Q: What does DFT (PBEsol) give for In substituting for Sn in VSnO2 (R-3m) (1 in 7)?
A: The ΔE_sub is -0.3 eV.

Q: What does DFT (PBEsol) give for La substituting for Ca (next to 3 Ba, 1 Ca and 4 Sr) in Ba2Sr2Ca3 (R-3m) (1 of 12 replaced)?
A: The ΔE_sub is 0.5 eV.

Q: What does DFT (PBEsol) give for Cu substituting for V in VIr3 (Pm-3m) (1 in 8) (remark: doubtful)?
A: The ΔE_sub is 2.3 eV.

Task: estimate the PET-MAD-S 1.6 (machine-learned potential) result for Al substituting for Sn in L12 Ni3Sn (Pm-3m) (1 of 8 replaced).
Answer: ΔE_sub -1.1 eV